Formula & Space group & System & Theory & Remark & a$_{iso}$(⁹¹Zr) [MHz] \\
\hline
ordered Hf$_{0.5}$Zr$_{0.5}$O$_{2}$ & Pc, no. 7 & Ga atom occupying a Hf lattice site adjacent to a Si atom occupying a Hf lattice site, polar orthorhombic phase, Hf and Zr in alternate (001) planes, charge 0, spin 1/2, about C1 symmetry, nucleus: Zr with 7 O at 2.01 to 2.39 Å, 2.39 Å from the atom with the most spin & PBEsol on HSE06 geometries & a lower, rearranged state exists; the isotropic part is numerically unsure by about 3 MHz; the isotropic part lacks core polarization & 2.86 \\
monoclinic ZrO$_{2}$ & - & F atom occupying an O lattice site adjacent to an Y atom occupying a Zr lattice site, charge +1, spin 1/2, on the O site with 3 Zr at a mean 2.09 Å, about C1 symmetry, nucleus: Zr with 7 O at 2.07 to 2.19 Å, 2.16 Å from the atom with the most spin & r2SCAN on HSE06 geometries & the isotropic part is numerically unsure by about 3 MHz; the isotropic part lacks core polarization; in a test radical the isotropic part was over 25% off the all-electron value & 10.3 \\